Task: estimate the HSE06 on r²SCAN geometries result for an O atom (bonded to 2 In and 1 Ga at 1.82 to 2.16 Å) in a-InGaZnO4 at a low density of 4.75 g/cm³ (defect-free quenched configuration #2) (remark: such values missed their lab check; a learned potential made the glass).
Answer: quadrupole coupling C_Q of ¹⁷O 5.49 MHz